When the (100) surface of RbNaSe (space group P4/nmm) (12.0 Å film) is calculated with MGGAC, the electron affinity (EA) is 1.24 eV.
We ran PBEsol+DMFT on Ni8CrIn7 (space group Fd-3m) (far pair) and found that its largest lasting magnetic moment of any d shell in the paramagnetic regime is 4.169 μB and its largest instantaneous d-electron local moment is 4.282 μB.
When a thin film exposing the (10-10) face of niobium vanadium carbide Nb4V2C3 (film thickness ca. 9 Å, Miller–Bravais indices {11-20} in the underlying hexagonal lattice) is calculated with HISS, the computed band gap E_g is 0.00 eV.
We ran HSE06 on Mn substituting for Pd (10-fold site) in a sheet of Pd5SnSe2 (1 in 20) (remark: doubtful) and found that its vacuum work function is 5.15 eV.
We ran PBEsol+SOC on the point defect Gd_Ba (site 1 of 3) in hexagonal perovskite Ba5Ta4O15 (substituted fraction x = 1/5) (remark: doubtful) and found that its total spin magnetic moment of the cell is 6.55 μB, its maximum local spin moment is 6.536 μB and its maximum magnitude of the site-projected orbital moment is 0.435 μB.
When Ti substituting for Zr in Zr2IrCo (space group P4/mmm) (1 in 16) is calculated with r²SCAN (remark: not the ground state), the DOS near E_F (about ±0.4 eV) is 0.583 states/eV per atom, the spin polarisation near the Fermi level is 33.63 %, the total spin magnetic moment of the cell is 13.03 μB and the maximum local spin moment is 1.698 μB.
We ran r2SCAN+D3(BJ) on an ultrathin sheet of monoclinic zirconium niobium telluride ZrNbTe4 (space group #12) (1 layer thick) and found that its formation energy per atom is -0.64 eV per atom.
When Cd substituting for In in H2InAsO5 (space group P-1) (1 in 4) is calculated with HSE06, the computed energy gap between occupied and unoccupied states is 2.315 eV, the total spin magnetic moment of the cell is 1 μB and the maximum local spin moment is 0.484 μB.
We ran B1WC on the neutral point defect V_S in monoclinic MgPbSSe (space group #10) (supercell of 32 atoms) and found that its computed largest spacing between adjacent energy levels near the Fermi level is 1.196 eV and its computed energy gap between occupied and unoccupied states is 1.196 eV.
We ran HSE06 on orthorhombic titanium iron hydride TiFeH (space group #51) (remark: doubtful: the cells may be in different spin or electronic states, so their differences needn't come from the stated change) and found that its DOS near E_F (about ±0.4 eV) is 0.314 states/eV per atom.
When the (101) face of tetragonal niobium telluride Nb5Te4 (space group #87) (film 6.8 angstroms in thickness) is calculated with LDA (remark: doubtful: it includes the strain energy of another functional's geometry), the surface energy γ is 1.29 J m-2.
When tetra-auricupride (AuCu) is calculated with WC, the DOS near E_F (about ±0.4 eV) is 0.270 states/eV per atom.
We ran HSE06 on a neutral P vacancy in InB4N4P (space group R3m) (40-atom cell, from the pure elements) (remark: doubtful: it includes the strain energy of another functional's geometry) and found that its formation energy is 2.59 eV.
When the point defect W_In (site 2 of 2) in gamma-indium monoselenide (substituted fraction x = 1/14) is calculated with rVV10 (remark: doubtful: the moment doesn't fit the electron count, so bands are partly filled on this k-mesh), the total spin magnetic moment of the cell is 1.997 μB and the maximum local spin moment is 1.040 μB.
When the (110) surface of AgCuAu2Sn2 (space group Cmme) (10.6 Å film) is calculated with BEEF-vdW, the computed band gap E_g is 0.00 eV.
When the neutral point defect V_Cr (site 3 of 3) in monoclinic chromium sulfide Cr5S8 (space group #12) (Cr-rich limit, 26-atom supercell) is calculated with vdW-DF-C09 (remark: not the ground state; doubtful: it includes the strain energy of another functional's geometry), the formation energy is 2.37 eV.